Calculations on a Ga atom (bonded to 3 Cl, and to O of the surface) of intact adsorbed GaCl3 on non-crystalline InGaZnO<sub>4</sub> carrying 6.9 OH per nm² of surface (surface coverage 0.86 nm⁻²) with HSE06 ΔSCF on r2SCAN+rVV10 geometries (remark: its lab check passed, but had no case like this; one small patch, and a learned potential made the glass; the surface is metastable, as it has a lower form; at best metastable, as a reacted form is lower) yield a Ga 2p3/2 chemical shift referenced to the substrate's own Ga 2p3/2 line of 2.00 eV.